Simulation summary

crystal	space group	case	theory	remark	result
wurtzite GaN	P63mc	interstitial Ga, charge +2, spin 1/2, about C3v symmetry, nucleus: N with 4 Ga at 1.94 to 1.95 Å, 4.91 Å from the atom with the most spin, mean of 3 alike	PBEsol on HSE06 geometries	-	isotropic part of the nitrogen-14 hyperfine tensor 5.38 MHz; nitrogen-14 anisotropic hyperfine parameter (A∥ − a)/2 0.46 MHz; ¹⁴N nuclear quadrupole coupling constant 0.17 MHz; spin density integrated over the atom's Voronoi cell 0.011 electrons
L12 Al₃Sc	-	indium incorporated on the aluminum sublattice	r²SCAN	not checked against measurements	trace of the relaxation volume tensor 6.9 Å³; (dE_f/dε_∥)_min over orientations, (001) biaxial strain, tension positive -73 meV/%; maximum dE_f/dε over defect orientations for biaxial tensile strain in the (001) plane -61 meV/%; strain derivative of the defect formation energy for uniaxial stress along [100] (tensile strain positive), minimum over defect orientations -30 meV/%; highest slope of formation energy vs. tensile strain among defect orientations, uniaxial stress along [100] -20 meV/%
C at the (10-11)[1-210] symmetric tilt boundary in hexagonal close-packed Ru	-	interstitial solute, 1.52×10¹⁴ atoms/cm²	LAK + Landauer transport	the same calculation in r2SCAN missed its lab check on pure metals' clean boundaries; may not be converged	increase in resistance-area product over the clean boundary 0.123 fΩ m²; area-specific resistance 0.411 fΩ m²; mean electron reflectance 40.1 %; Landauer conductance per unit area 0.9754 ×10¹⁵ S/m²
amorphous In-Ga-Zn oxide (In:Ga:Zn = 1:1:4)	-	Zn atom (bonded to 5 O; 3.72 Å from the defect) at an O vacancy holding two H (charge 0; as two H on metals; the missing O was bonded to 2 Ga and 1 Zn; nearest metals Zn at 1.9 Å, Ga at 1.9 Å, Ga at 2.1 Å, Ga at 3.0 Å and Ga at 3.1 Å)	LAK on r2SCAN geometries	such values missed their lab check; a learned potential made the glass; includes a lasting rearrangement of the glass	nuclear quadrupole coupling constant C_Q of ⁶⁷Zn -26.8 MHz
amorphous In2O3	-	O atom (bonded to 3 In at 2.09 to 2.15 Å) (the higher in coupling of 2 such), defect-free, quenched sample 2	r2SCAN with semicore states	such values missed their lab check; a learned potential made the glass	C_Q (e²qQ/h) of ¹⁷O 4.55 MHz
magnesium-doped tetragonal HfO₂ (space group P42/nmc) with Mg on 9.38% of its cation sites and compensating vacancies on 4.69% of its O sites	-	fully relaxed, single Hf₂₉Mg₃O₆₁ SQS	HSE06	not checked against measurements; the tetragonal cell is distorted, and is tetragonal only on average; nearer to cubic than to tetragonal	shortest lattice parameter of the pseudocubic cell 5.081 Å; length of the middle pseudocubic axis 5.084 Å; longest pseudocubic axis 5.103 Å
monoclinic ordered Hf₀.₅Zr₀.₅O₂	P2₁	interstitial silicon, atomically ordered alloy, growth limit most favourable to defect formation, silicon chemical potential of -0.02 eV measured from the element	r2SCAN with HSE06 band edges	a lower state may be missing; the guest may have taken a host atom's site; not checked against measurements	formation energy at the VBM for charge state -4 25.62 eV
ZnEt2 adsorbed on bare bixbyite Y2O3(111)	-	intact molecule, surface coverage 0.52 nm^-2	r2SCAN+rVV10	-	shortest adsorbate–surface C–Y distance 2.89 Å; shortest adsorbate–surface Zn–O distance 2.02 Å; largest change in zinc-carbon bond length on adsorption 0.082 Å; largest change in carbon-hydrogen bond length on adsorption 0.011 Å